DFT results

* ScRh3B (P4/m): DFT-PBEsol formation enthalpy -0.74 eV atom⁻¹
* CsTlMnCl6 (F-43m, cubic): PBE+U net magnetic moment μ 0.00 Bohr magnetons per atom
* ReTe2Cl12 (P-1, triclinic): r2SCAN+rVV10 net magnetic moment μ 0.00 Bohr magnetons per atom
* Y2Bi3O6I3 (Fmm2, orthorhombic): r2SCAN+D4 volumetric mass density 6.84 g/cm^3, energy above the convex hull of competing phases 158 meV per atom
* Si3As4S12 (P23, cubic): hybrid DFT (HSE06) computed band gap 1.54 eV
* Cr2V3Se6 (R3, rhombohedral): DFT (r2SCAN) net magnetic moment μ 0.82 Bohr magnetons per atom
* WFe2 (Fd-3m, cubic): DFT-PBE modulus of elasticity in shear 120 GPa, Young's modulus of elasticity 311 GPa
* Al2HfO4Cl2 (I4/mmm, tetragonal): DFT (r2SCAN) atomic volume 15.6 Å3/atom